Simulation summary

formula, symmetry, case, functional, result
TaSnPtS6, "P3m1, No. 156", -, LDA, electronic density of states near the Fermi level (within about 0.2 eV) 0.230 states/eV per atom
In3NPAs, "P3m1, No. 156", "+1.5% uniaxial strain along [0001], other dimensions held", GGA-PBEsol, electronic density of states near the Fermi level (within about 0.2 eV) 0.135 states/eV per atom
ordered Sn0.5Ge0.5Te2, -, 2D sheet, MS2, electronic density of states near the Fermi level (within about 0.2 eV) 0.599 states/eV per atom
NbMo, "Cmmm, No. 65", -, r²SCAN, electronic density of states near the Fermi level (within about 0.2 eV) 0.607 states/eV per atom; Fermi-surface average of v_F 7.804 10⁵ m/s